DFT results

With r2SCAN, we obtain for Ca3Rh2Si2 (Pbcm) a Ca 3d PDOS at EF (states/eV/Ca atom) of 0.19, a Rh 4d PDOS at EF (states/eV/Rh atom) of 0.36 and a Si 3p PDOS at EF (states/eV/Si atom) of 0.45.